DFT results

DFT (r2SCAN) run on Mg2BiN (space group P63/mmc), (20-21) surface finished: γ_surf = 0.79 J/m^2
DFT (r2SCAN) run on Ba8Sr8Ti15SnO48 (space group I4mm), (001) surface (remark: may be polar) finished: γ_surf = 1.37 J/m^2
DFT (r2SCAN) run on LiAgTiF6 (11-20) (space group P321, no. 150) finished: γ_surf = 0.25 J/m^2
DFT (r2SCAN) run on Be8Cd8Sn16BiP31 (space group P1), (01-1) surface finished: γ_surf = 0.77 J/m^2
DFT (r2SCAN) run on melilite-type Ba2MgGe2O7 (102) finished: γ_surf = 0.96 J/m^2
r2SCAN+rVV10 run on InSb2Se (space group P4/mmm), (111) surface finished: γ_surf = 0.43 J/m^2
r2SCAN+rVV10 run on Ga4SbAs3 (210) (space group P-43m, no. 215) finished: γ_surf = 0.99 J/m^2
DFT (r2SCAN) run on Co3Ru4 (02-21) (space group R-3m, no. 166) finished: γ_surf = 2.54 J/m^2
DFT (r2SCAN) run on HfVTc (110) (space group Imma, no. 74) finished: γ_surf = 3.02 J/m^2
r2SCAN+rVV10 run on BiSb7F40 (space group P-1), (1-10) surface finished: γ_surf = 0.16 J/m^2
r2SCAN+rVV10 run on Zr6N (0001) (space group P-31m, no. 162) finished: γ_surf = 2.06 J/m^2
DFT (r2SCAN) run on LiCd2InS4 (110) (space group I-42m, no. 121) finished: γ_surf = 0.52 J/m^2
DFT (r2SCAN) run on TiSnO4 (010) (space group Cmmm, no. 65) finished: γ_surf = 1.03 J/m^2
DFT (r2SCAN) run on TiIrZn (21-30) (space group P63/mmc, no. 194) finished: γ_surf = 1.89 J/m^2
DFT (r2SCAN) run on Ga2Ti2O7 (100) (space group P21/c, no. 14) finished: γ_surf = 0.81 J/m^2
r2SCAN+rVV10 run on Sc4Te4Se (space group C2/m), (001) surface finished: γ_surf = 0.45 J/m^2